Computed values

tetragonal Y3Pd12In [No. 123], neutral missing Y atom (site 1 of 2), 32-atom cell, from the pure elements; BEEF-vdW (remark: doubtful: it includes the strain energy of another functional's geometry); E_f: 4.6 eV
Cr3CN [Cmcm], O substituting for N, 1 in 6; r²SCAN; energy of substitution: -1.2 eV
CsCl-type PdIn, Sc-for-In substitution, 1 in 16; r²SCAN; density of states within about 0.4 eV of the Fermi energy: 0.352 states/eV per atom
monoclinic NaLi3N12 [No. 12]; r²SCAN; cell volume per atom: 11 Å^3/atom
LaTi2Ga4 [I4/mmm]; mBEEF; density of states within about 0.2 eV of the Fermi energy: 0.818 states/eV per atom
TiPdIn, (10-10) film, about 8 Å thick; PBEsol; cell parameter a: 4.613 Å; b lattice parameter: 5.482 Å; average nearest-neighbor distance: 2.647 Å; out-of-plane distance between the outermost atoms: 6.976 Å
monoclinic SnGe3Si9C [No. 8]; LDA (remark: doubtful: it includes the strain energy of another functional's geometry); ΔEf: 0.2 eV/atom
rhombohedral Ba3Ta2O8 [No. 166]; PBEsol; calculated largest gap near EF: 4.517 eV; calculated E_LUMO − E_HOMO: 4.517 eV
hexagonal Ti6CoGa2 [No. 189], Mn-for-Ti substitution (14-fold site), 16.7% Mn; LDA; density of states within about 0.4 eV of the Fermi energy: 0.986 states/eV per atom
tetragonal LaRhPdSbAs [No. 129], neutral missing Rh atom, 30-atom cell, from the pure elements; r²SCAN; E_f: 1.5 eV
Ge3Te4 [C2/m], (110) surface, 11.4 Å film; PBEsol; electron work function: 4.7 eV
orthorhombic KMgTlSiTe4 [No. 23], Ga-for-Mg substitution, 1 in 4; HSE06; calculated largest gap near EF: 1.609 eV; calculated E_LUMO − E_HOMO: 0.000 eV